Calculated properties

LiNbO3-type FeScO3 [R3c, No. 161], 600 K by r2SCAN+U -> lattice heat conductivity 5.8 W/mK, phonon thermal conductivity of the isotopically pure crystal 5.8 W/mK, κ_ph with boundary scattering for 100 nm grains 4.5 W/mK, phonon thermal diffusivity 1.7 mm²/s, isochoric heat capacity per unit volume 3.54 MJ/(m³ K), heat-capacity-weighted anharmonic linewidth-to-frequency ratio in percent 4.1
IrSb3S6 [P21/m], at 600 K by r2SCAN+rVV10 -> lattice heat conductivity 1.2 W/mK, phonon thermal conductivity of the isotopically pure crystal 1.2 W/mK, κ_ph with boundary scattering for 100 nm grains 1.1 W/mK, phonon thermal diffusivity 0.67 mm²/s, isochoric heat capacity per unit volume 1.79 MJ/(m³ K), heat-capacity-weighted anharmonic linewidth-to-frequency ratio in percent 6.4